First-principles data

| compound | symmetry | functional | CBM effective mass [m_e] |
|---|---|---|---|
| apatite-type Ba$_{5}$Mn$_{3}$O$_{12}$F | - | r2SCAN+U | 13.00 |
| triclinic RbSnSe2S | P-1 | r2SCAN+rVV10 | 0.56 |
| Cd$_{2}$FeNpO$_{6}$ | P$\bar{1}$ | r2SCAN+U | 4.10 |
| monoclinic Tl3CeBi2S6 | C2/m | r2SCAN+rVV10 | 0.28 |
| FrGeH3 | Pmn21 | r2SCAN+rVV10 | 0.65 |
| Sr$_{2}$GeSe$_{2}$S$_{2}$ | Ama2 | r2SCAN+rVV10 | 0.56 |
| RuS2 | Pnnm | DFT-r2SCAN | 0.51 |
| Na$_{3}$I$_{2}$Cl | Immm | r2SCAN+rVV10 | 0.32 |